Calculated properties

AlScMgTe4 (I-4), -0.5% uniaxial strain along [110]; GLLB-SC; electron effective mass 0.56 mₑ
C8H7BrO2 (P-1), at 8 GPa; r2SCAN+D3(BJ); electron effective mass 3.24 mₑ
In2AgCu2Co3 (R3m); DFT (r2SCAN); crystal density 9.112 g/cm^3; mean nearest-neighbour distance 2.574 Å; cell parameter a 4.370 Å; cell length c 21.20 Å; avg. NN distance at the Cu site (14 neighbors) 2.845 Å
Sn2Nb (P6_422); AM05; near-Fermi-level density of states (DOS, window half-width ≈ 0.2 eV) 0.574 states/eV per atom